r2SCAN ΔSCF on r2SCAN+rVV10 geometries predicts that a C atom (bonded to 3 H and N; one of 4 alike) of intact adsorbed SiMe2(NMe2)2 on F-covered α-cristobalite SiO2(101) (F coverage = 4.9 nm⁻²) (adsorbate coverage of 0.61 per nm²) (remark: not checked against measurements) has a C 1s core-level binding energy minus that of C bonded to 3 H and one N in SiMe2(NMe2)2(g) of 0.85 eV, a C 1s XPS binding energy shift due to initial-state effects, relative to C attached to 3 H and N in bis(dimethylamino)dimethylsilane (BDMADMS) vapor of 1.62 eV and a relaxation part of the C 1s BE shift with respect to C bonded to 3 H and one N in gas-phase BDMADMS of -0.77 eV.
PBEsol on HSE06 geometries predicts that interstitial H (charge -1; 4.8 Å into the Al0.25Ga0.75N from the interface at the N face (000-1) of Al0.25Ga0.75N; nearest its centre are H at 0.0 Å, Al at 1.7 Å and Ga at 1.8 Å) in a stack of Al0.25Ga0.75N(0001)–Al2O3 interface structure (remark: atoms' shifts narrowly missed their lab check; one small model of the interface; the glass has partly ordered) has a defect-induced ΔEB(N 1s) (initial state, one atom 2.4 Å from the defect center, lower of 2 distinct values there) of -0.79 eV, a defect-induced N 1s XPS binding energy shift in the initial-state approximation for the one atom of the higher-valued of 2 types located 2.4 Å from the center of the defect of -0.68 eV, an initial-state shift in the 2p binding energy of one gallium atom caused by the defect centered 2.6 Å away of -0.34 eV, an initial-state contribution to the defect-induced Ga 2p binding-energy shift ΔEB, averaged over 2 atoms at a distance of 2.7 Å from the defect center of -0.34 eV, an initial-state shift in the 2p binding energy of one aluminum atom caused by the defect centered 3.7 Å away of -0.46 eV and an initial-state shift in the 1s binding energy of one nitrogen atom caused by the defect centered 3.7 Å away of -0.35 eV.
HSE06 predicts that substitutional F on the O site paired with substitutional N on the O site in α-Al2O3 (#167) (charge -1, spin 1/2, about C1 symmetry, nucleus: Al with 5 O at 1.87 to 2.11 Å, with the most spin) (remark: this charge is never the stable one) has a ²⁷Al quadrupolar coupling constant of -8.52 MHz, an asymmetry parameter of the electric-field-gradient (EFG) tensor of 0.56, a local spin population from Voronoi analysis of 0.418 electrons, a net s-electron spin within the atom's projector augmented-wave sphere of 0.167 electrons, a p contribution to the site's PAW-sphere spin magnetisation of 0.085 electrons and a d-projected spin magnetization within the atom's PAW sphere of 0.009 electrons.
ωB97M-V/SMD//B3LYP-D4 predicts that the aqueous cleavage of the Si-C bond of SiF3-CF3 (a cluster model of a low-k film, as made or after a plasma) by HF2⁻ (3 further explicit waters, etchant at 1 mol/L, associative path) (remark: this method missed its lab check; the change with temperature is unreliable) has a maximum Gibbs energy rise from the reactants or any minimum to a later transition state at 80 °C of 106.2 kJ/mol and a log10 of the reaction rate per bond in 1/s from the Eyring equation at 80 °C with 1 M etchant of -2.8.
r2SCAN gives interstitial germanium atom at the Frank partial dislocation bounding an extrinsic stacking fault in Si (#227) (Burgers vector 1/3⟨111⟩, line along ⟨110⟩, fault plane (111), core structure: 5/7 ring, with every atom fourfold, one defect per 15.4 Å of line) (remark: this method missed its lab check; the core shifts or is rebuilt, so it depends on the defects' spacing) an Eb to the dislocation (Eb > 0 attractive), EF − E_VBM = 0.16 eV of 2.53 eV and an Eb to the dislocation (Eb > 0 attractive), EF − E_VBM = 0.42 eV of 3.04 eV.
r2SCAN gives an O atom (bonded to 3 Ga at 1.84 to 1.98 Å) in amorphous In-Ga oxide (In:Ga = 1:2) (defect-free, quenched sample 4) (remark: such values missed their lab check; a learned potential made the glass) an electric quadrupole coupling constant C_Q of the O-17 nucleus of 5.77 MHz and an EFG tensor asymmetry of 0.58.
ωB97M-V/SMD//B3LYP-D4 with 12 explicit outer waters plus a DLPNO-CCSD(T) correction found without them predicts that H⁺ release from aqueous [Pt(NO3)(H2O)3]⁺ to form dissolved [Pt(NO3)(OH)(H2O)2] (ligand, in any protonation state: nitrate) (remark: the same calculation in ωB97M-V/SMD missed its lab check; the method's mean absolute error on like measurements is 1.9 log units) has a pKa (25 °C) of 0.7.
HSE06 on r2SCAN geometries predicts that a Ga atom (bonded to 4 O at 1.81 to 1.87 Å) (the highest in coupling of 3 such) in amorphous Ga-Zn oxide (Ga:Zn = 1:5) (defect-free, quenched sample 6) (remark: such values missed their lab check; a learned potential made the glass) has a NQCC C_Q for Ga-71 of 17.9 MHz.
harmonic transition-state theory on r2SCAN+rVV10//rev-vdW-DF2 predicts that AlH2(dmap)* → AlH2* + dmap* on the Al-terminated Ni2Al3(10-11) surface (dmap: 1-dimethylamino-2-propoxide) (remark: the same calculation in rev-vdW-DF2 missed its lab check on barriers; the surface itself rearranges; the barrier may be too low, as DFT didn't follow the whole path; DFT didn't follow the whole path) has a log10(kf/s⁻¹) at 200 °C of -4.2, a log10(kf/s⁻¹) at 300 °C of -1.2, a log10(kf/s⁻¹) at 400 °C of 1.0, a log10 of the reverse reaction rate per site in s⁻¹ at unit coverages and 300 °C of 1.2 and a log10 of the reaction probability per gas-surface collision at 300 °C of 0.0.
binary-encounter-Bethe (BEB) theory on G0W0 levels//ωB97X-D3(BJ) gives gaseous RuI(CO)4 (name: tetracarbonyliodoruthenium) (remark: not checked against measurements) a σ_ion (total, electron impact, 50 eV) of 21.2 Å², a σ_ion (total, electron impact, 70 eV) of 22.6 Å², a σ_ion (total, electron impact, 100 eV) of 22.2 Å², a σ_ion (total, electron impact, 200 eV) of 18.1 Å², a σ_ion (total, electron impact, 500 eV) of 11.0 Å² and a σ_ion (total, electron impact, 1000 eV) of 6.72 Å².
harmonic transition-state theory on rev-vdW-DF2 predicts that the reaction IrCp(CO)2* → Ir(CO)2* + (Cp)* on Ir(211) precovered with 7.7 O per nm² (1.82 nm² of surface per periodic cell) (remark: this method missed its lab check on clean surfaces' barriers; the barrier may be too high, as the path starts above the reactants' lowest state; no saddle was found on the path; may be too fast, as any rise to the separated fragments isn't counted) has a base-10 logarithm of the reaction probability per incident gas molecule at 300 °C, if not blocked by the layer of 0.0.
PBEsol predicts that the band of the symmetric N-H stretch of weakly hydrogen-bonded NH2 bonded to Si (one mode per cell) at the reacting site after the step N-H* + Hf(NEtMe)4 → N-Hf(NEtMe)3* + HNEtMe on β-Si3N4(0001) with NH2 and NH coverages of 6.0 and 6.0 nm⁻² (cell covering 1.5 square nanometres) (remark: such values missed their lab check in r2SCAN+rVV10; the product may have lower forms) has a wave number (harmonic) of 3393 1/cm.